Compound  Symmetry  Method  Electronic permittivity by r2SCAN
RbAcTiO4  P212121  r²SCAN  3.63
CaBiO2Br  No. 107  r²SCAN  4.46
KVTeO5  No. 2  r²SCAN  3.30
PbFCl-type CaBrF  P4/nmm  r²SCAN  3.00